* HfTiAs [Cmm2], 2/2 SL: PET-OMAD-S (machine-learned potential) Voigt–Reuss–Hill shear modulus 52.77 GPa, polycrystalline Young's modulus (Hill) 139.7 GPa, Voigt-Reuss-Hill Poisson ratio ν_VRH 0.324, isotropic aggregate VP 4.572 km s⁻¹, shear sound speed (polycrystalline) 2.335 km s⁻¹, θD from the mean sound velocity 301.6 K
* NaCaSb [F-43m]: r2SCAN+D3(BJ) hole effective mass (harmonic mean over directions) 1.811 mₑ
* Na2SrS2 [P-3m1]: optB88-vdW calculated energy gap 2.94 eV
* Y10BC [P2/m], 1/1 SL: DFT-PBEsol heat of formation -0.04 eV per atom
* TaNb2WGa2 [P4mm], 2 + 2 superlattice: DFT-r2SCAN crystal density 11.45 g cm⁻³, mean nearest-neighbor separation 2.794 angstrom, lattice constant a 3.394 angstrom, unit cell dimension c 17.38 angstrom, average bond length from Ta to its 10 closest atoms 2.842 angstrom, average bond length from W to its 10 closest atoms 2.797 angstrom
* LuScMn2Ru2Si2Ge2 [C222], 1/1 SL: optB88-vdW net magnetization 0.55 Bohr magnetons per atom
* VPt [P4/mmm]: vdW-DF-cx calculated energy gap 0.00 eV
* Ba2ZrNbO6 [P4/mmm], 1 + 1 superlattice: SCAN+rVV10 atomic volume 14.2 Å^3/atom
* LaCeCu2Si2 [P-3m1], 1/1 SL: optB88-vdW density of states N(E) averaged over approximately EF ± 0.4 eV 1.578 states/eV per atom, spin polarisation in the vicinity of the Fermi level 37.42 %, maximum local spin moment 0.527 μB
* Sc2TeSe [R3m]: PET-OMat-S (machine-learned potential) heat of formation -1.39 eV per atom
* Gd2Ir3Rh3C2 [R-3m], 1/1 SL: DFT-PBEsol density of states N(E) averaged over approximately EF ± 0.4 eV 0.441 states/eV per atom, spin polarisation in the vicinity of the Fermi level -2.71 %, maximum local spin moment 6.788 μB
* Ta2VFe [P4/mmm]: DFT-PBEsol density of states N(E) averaged over approximately EF ± 0.4 eV 0.801 states/eV per atom, spin polarisation in the vicinity of the Fermi level 7.88 %, maximum local spin moment 0.479 μB, MCA energy (positive for easy-axis anisotropy) -0.074 meV/atom, magnetocrystalline anisotropy energy density (positive for an easy axis) -0.823 MJ/m³, M_orb for the most magnetic atomic species 0.016 μB
* AlGaN2 [P3m1], 2/2 SL: DFT-r2SCAN hole effective mass (harmonic mean over directions) 0.657 mₑ, Voigt–Reuss–Hill shear modulus 122.5 GPa, polycrystalline Young's modulus (Hill) 306.2 GPa, Voigt-Reuss-Hill Poisson ratio ν_VRH 0.250, Vickers hardness predicted by an empirical model 18.49 GPa, isotropic aggregate VP 8.802 km s⁻¹
* AgAuAl2S4 [P3m1], 3/3 SL: DFT-HSE06 CBM effective mass 0.47 mₑ
* TiVN2 [R-3m], 2/2 SL: PBEsol+DMFT largest persistent d-electron local moment in the paramagnet 0.708 μB, largest instantaneous d-shell moment m_inst 1.913 μB, quasiparticle mass enhancement 1.757
* WPtPd [Imm2]: DFT-PBEsol density of states N(E) averaged over approximately EF ± 0.4 eV 0.531 states/eV per atom
* zeta-Ta4C3: DFT-r2SCAN density of states N(E) averaged over approximately EF ± 0.4 eV 0.242 states/eV per atom
* BSe, sheet, two layers, turned 180°, Se over a hollow: HISS VBM depth below vacuum 6.36 eV
* Ti4CrMoCo2 [Pmma], 2/2 SL: DFT-PBEsol average bond length from Mo to its 8 closest atoms 2.631 angstrom
* A15 V3Ga [Pm-3n]: MACE-MPA-0 (machine-learned potential) atomic volume 13.7 Å^3/atom
* Cs2BiSbTe4 [Pm], 1/1 SL: DFT-HSE06 heat of formation -0.62 eV per atom
* B19 NbPt: DFT-r2SCAN atomic volume 16.2 Å^3/atom
* SnGeSTe [R3m]: MACE-MPA-0 (machine-learned potential) heat of formation -0.24 eV per atom
* LiSePS [Pm]: DFT-PBEsol (remark: doubtful) R at 589 nm 47.09 %, 589 nm extinction coefficient 2.543